## LaYB4C4 (space group P4/m), neutral yttrium vacancy defect, pure-element reservoirs, 40-atom supercell
PET-OMAD-S (machine-learned potential) results
formation energy E_f: 3.77 eV

## ZrO2 (space group Ccce), neutral Kr interstitial, under +2% of biaxial strain in the (110) plane, 24-atom cell, Zr-rich
LDA results
remark: doubtful: it includes the strain energy of another functional's geometry
formation energy E_f: 6.94 eV

## ordered LiTa0.5Nb0.5O3 (space group R3), neutral lithium-on-tantalum antisite, pure-element reservoirs, 40-atom supercell
SevenNet-l3i5 (machine-learned potential) results
formation energy E_f: 12.09 eV

## WRh3 (space group P63/mmc), neutral tungsten vacancy defect, biaxially strained by +1% in the (0001) plane, supercell of 24 atoms, rhodium-rich
GGA-PBE results
formation energy E_f: 1.67 eV

## Zr2AlN (space group P63/mmc), neutral nitrogen vacancy defect, pure-element reservoirs, 32-atom supercell
GGA-PBEsol results
remark: doubtful: it includes the strain energy of another functional's geometry
formation energy E_f: 4.98 eV

## ordered GaAs0.6Sb0.4 (space group Cm), neutral arsenic vacancy defect (site 1 of 3), pure-element reservoirs, 30-atom supercell
GGA-PBEsol results
remark: doubtful: it includes the strain energy of another functional's geometry
formation energy E_f: 2.96 eV

## PdSe2 (space group Pa-3), neutral Pd vacancy, 24-atom cell, Se-rich
GGA-PBEsol results
remark: doubtful: it includes the strain energy of another functional's geometry
formation energy E_f: 0.14 eV

## stannite copper cadmium tin sulphide, neutral cadmium vacancy defect, pure-element reservoirs, 32-atom supercell
MACE-MPA-0 (machine-learned potential) results
formation energy E_f: 1.82 eV

## SnSi5Ge6 (space group P3m1), neutral tin-on-germanium antisite (site 6 of 6), pure-element reservoirs, 36-atom supercell
revPBE results
remark: doubtful: it includes the strain energy of another functional's geometry
formation energy E_f: 0.45 eV

## ordered Sc0.5In0.25Al0.25N (space group P2/m), neutral aluminum-on-scandium antisite (site 2 of 2), pure-element reservoirs, 32-atom supercell
PET-OMat-S+D3(BJ) (machine-learned potential) results
formation energy E_f: 1.62 eV

## MgGa2O4 (space group R3m), neutral Mg vacancy (4-fold site), 28-atom cell, from the pure elements
GGA-PBEsol results
formation energy E_f: 9.09 eV

## γ-CuI (space group F-43m), neutral I interstitial, 32-atom cell, I-rich
MS2 results
remark: doubtful: it includes the strain energy of another functional's geometry
formation energy E_f: 2.04 eV

## NbW2S3Se3, neutral selenium vacancy defect (next to 3 W) in a sheet, pure-element reservoirs, 27-atom supercell
optB88-vdW results
remark: doubtful: it includes the strain energy of another functional's geometry
formation energy E_f: 2.17 eV

## platinum ditelluride (space group P-3m1), neutral tellurium vacancy defect, platinum-rich, 27 atoms/cell
GGA-PBEsol results
formation energy E_f: 1.43 eV

## SiGe (space group Imm2), neutral Si-on-Ge antisite (site 5 of 5), 30-atom cell, Si-rich
LDA results
formation energy E_f: 0.03 eV

## Re2C (space group P63/mmc), neutral interstitial hydrogen atom, carbon-rich, 24 atoms/cell
GGA-PBE results
formation energy E_f: 0.63 eV